Calculated properties

SbO2F [P21/c, No. 14] by DFT-r2SCAN → bulk modulus 49 GPa
LaNb3Ga2B4 [P2/c, No. 13], spin-unpolarized by DFT-r2SCAN → formation energy -0.79 eV/atom
MgZr(SO4)3 [R3c, No. 161] by DFT-HSE06 → computed band gap 5.96 eV
WCo2Pt [Fm-3m, No. 225] by DFT-r2SCAN → shear modulus 95 GPa, Young's modulus 255 GPa
InAl2TiO6 [Pbcn, No. 60] by r2SCAN+U → computed least direct gap 1.54 eV
Mn2RhGe [I-4m2] by DFT-r2SCAN → formation energy -0.40 eV/atom
LiCrBO3(OH) [Cc] by r2SCAN+U → shear modulus 119 GPa, Young's modulus 294 GPa
ordered BaTe0.2S0.8 [R-3m, No. 166], compare: mixture by RPBE against the same mixture relaxed again → energy in RPBE above the mixture of its competing phases 20 meV per atom
BaFeN [Cmcm, No. 63] by DFT-r2SCAN → density 5.03 g/cm³, energy above competing phases 93 meV/atom, cohesive energy 4.31 eV/atom
Mg3TeO5 [P3121, No. 152], spin-unpolarized by r2SCAN+U+rVV10 → computed least direct gap 4.21 eV
LiCu2NbS4 [I-4, No. 82] by DFT-r2SCAN → shear modulus 14 GPa, Young's modulus 36 GPa
Co3RhSi2 [R-3m, No. 166] by DFT-r2SCAN → density 8.06 g/cm³, energy above competing phases 19 meV/atom, cohesive energy 5.26 eV/atom, states at Fermi level 0.48 per eV per atom
Zr2(CN2)N2 [P21/c, No. 14] by the RPA on formation and cohesion (on r2SCAN's orbitals) (remark: from hcp Zr) → formation energy by the RPA -1.02 eV per atom
Cr(BF4)F2 [P21/m, No. 11] by r2SCAN+U → formation energy -2.98 eV/atom
Cr2SnO5 [P21/c, No. 14] by r2SCAN+U+rVV10 → density 6.00 g/cm³, energy above competing phases 16 meV/atom
Fe4Rh3Pd [Im-3m, No. 229] by DFT-r2SCAN → volume 13.5 Å³/atom
MnFe4IrGa2 [Pmm2] by DFT-r2SCAN → magnetic moment 0.00 μB/atom
CaCo3Cu5 [P3m1, No. 156] by DFT-r2SCAN → density 7.40 g/cm³, energy above competing phases 38 meV/atom, cohesive energy 4.01 eV/atom, states at Fermi level 0.44 per eV per atom
AlPON2 [C2/c, No. 15] by DFT-r2SCAN → shear modulus 176 GPa, Young's modulus 425 GPa
Cr2Si5O12 [P1, No. 1] by r2SCAN+U → lead of parallel spins over the best other order -244 meV per magnetic atom
V5Si3 [P63/mcm], no spin by DFT-r2SCAN → density 5.41 g/cm³, cohesive energy 5.24 eV/atom, states at Fermi level 0.838 per eV per atom [lab value: V5Si3 (hexagonal, Mn5Si3 type, P63/mcm): density 5.27 g/cm³ (phase marked (C) in the table)]
Fe5Mo3O12 [R-3] by r2SCAN+U (remark: the magnetic order is undecided) → magnetic moment 0.00 μB/atom
VMo3N4 [P-6m2, No. 187] by DFT-r2SCAN → volume 9.7 Å³/atom
NiPd2F6 [P21/c, No. 14] by r2SCAN+U → density 6.05 g/cm³, energy above competing phases 25 meV/atom
RuIr2O7 [P21212, No. 18] by r2SCAN+rVV10 → computed band gap 0.00 eV
AlHf2O3 [P-1, No. 2] by DFT-r2SCAN → volume 13.3 Å³/atom
V3O4F2 [Pmn21, No. 31] by r2SCAN+U → formation energy -2.71 eV/atom
ScRuMoO6 [P-421m] by DFT-r2SCAN (remark: the magnetic order is undecided) → magnetic moment 0.05 μB/atom
Ti4Ru3Cu3 [R-3m] by DFT-r2SCAN → volume 14.5 Å³/atom
Sr3LaScN4 [P21/c, No. 14] by r2SCAN+rVV10 → magnetic moment 0.00 μB/atom
Sc2InN2 [Pmmn, No. 59], spin-unpolarized by DFT-r2SCAN → density 5.34 g/cm³, cohesive energy 5.72 eV/atom, states at Fermi level 0.129 per eV per atom
GaTi4SbO12 [P2/m, No. 10], (201) facet by DFT-r2SCAN (remark: may be polar) → surface energy 0.95 J/m2